First-principles data

DFT (LDA) gives C2HfN2Nb2Ti (space group P3m1, trigonal) (1:1 superlattice) a N(E) within ~0.4 eV of E_F of 0.268 states/eV per atom.